compound; functional; formation energy from the elements [eV/atom]
monoclinic double perovskite Sr2ScNbO6; r2SCAN+rVV10; -3.49